When an ordered monolayer of the carboxylic acid C7H5F9O2 (R-COOH → RCOO* + ½ H2, R = 1H,1H,2H,2H-perfluorohexyl) on clean Al(111) (2.42 × 10¹⁴ molecules/cm², 1 per cell) is calculated with rev-vdW-DF2 (remark: not checked against measurements), the bare-substrate work function is 4.24 eV.

We ran optB88-vdW on rev-vdW-DF2 geometries on an ordered monolayer of the carboxylic acid C7H5F9O2 (R-COOH → RCOO* + ½ H2, R = 1H,1H,2H,2H-perfluorohexyl) on clean Ir(111) (2.62 × 10¹⁴ molecules/cm², 1 per cell) (remark: not checked against measurements; noisy by about 0.05 eV) and found that its bare-substrate work function is 5.77 eV.

When an ordered monolayer of the phosphonic acid C4H11O3P (R-PO(OH)2 → RPO3H* + ½ H2, R = butyl) on adsorbate-free θ-phase TaN(0001) with Ta as the top layer (4.48 × 10¹⁴ molecules/cm², 1 per cell) is calculated with rev-vdW-DF2 (remark: not checked against measurements), the bare-substrate work function is 5.30 eV.

We ran optB88-vdW on rev-vdW-DF2 geometries on an ordered monolayer of the alkyne C12H5F17 (R-C≡CH → RCC* + ½ H2, R = 1H,1H,2H,2H-perfluorodecyl) on clean Rh(111) (3.22 × 10¹⁴ molecules/cm², 2 per cell) (remark: not checked against measurements; noisy by about 0.05 eV) and found that its bare-substrate work function is 5.46 eV.

When an ordered monolayer of the carboxylic acid C7H6O2 (R-COOH → RCOO* + ½ H2, R = phenyl) on clean (100) facet of ZrN (3.18 × 10¹⁴ molecules/cm², 1 per cell) is calculated with optB88-vdW on rev-vdW-DF2 geometries (remark: not checked against measurements; noisy by about 0.05 eV), the bare-substrate work function is 2.70 eV.

We ran r2SCAN+rVV10 on rev-vdW-DF2 geometries on an ordered monolayer of the thiol C6HF5S (R-SH → RS* + ½ H2, R = pentafluorophenyl) on clean Ag(111) (3.97 × 10¹⁴ molecules/cm², 2 per cell) (remark: not checked against measurements) and found that its bare-substrate work function is 4.55 eV.

When an ordered monolayer of the phosphonic acid C8H19O3P (R-PO(OH)2 → RPO3H* + ½ H2, R = octyl) on clean Nb(110) (3.72 × 10¹⁴ molecules/cm², 2 per cell) is calculated with optB88-vdW on rev-vdW-DF2 geometries (remark: not checked against measurements; noisy by about 0.05 eV), the bare-substrate work function is 4.71 eV.